With ωB97M(2)//PBE0-D3(BJ), we obtain for the gas-phase reaction Pb(OtBu)4 → Pb(OtBu)3 + OtBu (remark: not checked against measurements) a DH_298 (bond dissociation enthalpy) of 221.2 kJ/mol. Calculations on Se on Ge's site in diamond-cubic Ge (Fd-3m) (charge +1, 1 unpaired electron, no free-carrier scattering, 1e20 defects/cm³) with PBEsol (partly with r²SCAN force constants) + T-matrix and Boltzmann transport (remark: the same calculation in r2SCAN missed its lab check on dopants that give free carriers; leaves out scattering by the defect's spin or reorientation; from a small supercell, whose images affect the defect strongly; the host's gap nearly or wholly closes in this functional; sensitive to a small gap between the defect's levels) yield a relative lowering of the 300 K lattice thermal conductivity of 30 % and a thermal resistivity increment ΔW (300 K) of 8.6 m K/kW.